Calculated properties

With r2SCAN, we obtain for vanadium at the [1-10] tilt Σ3 (112) symmetric coincidence-site-lattice grain boundary in BCC Mo (substituting for Mo 1.4 Å from the boundary plane, one solute atom per 0.73 nm²) (remark: this method missed its lab check) a solute segregation energy, referenced to a substitutional site in bulk Mo (negative values favour segregation) of 0.15 eV.

With r2SCAN, we obtain for P at the coincidence interface of Mo(110) with N-terminated WC-type TaN(0001) (substituting for Mo 3.1 Å from the interface plane, one solute atom per 1.05 nm², matched at 15:14 surface cells, rotated by 0.4°, TaN strained by 1.4% and -0.7%) (remark: not checked against measurements; an idealized interface, with no sites tried inside the TaN) a solute segregation energy, referenced to a substitutional site in bulk Mo (negative values favour segregation) of -0.58 eV.

With r2SCAN, we obtain for tin at the coincidence-lattice interface between the (001) faces of Mo and TiN (substituting for Mo 1.2 Å from the interface plane, one solute atom per 0.79 nm², matched at 8:9 surface cells, rotated by 45°, TiN strained by -0.7% and -0.7%) (remark: not checked against measurements; an idealized interface, with no sites tried inside the TiN) a solute segregation energy, referenced to a substitutional site in bulk Mo (negative values favour segregation) of -0.73 eV.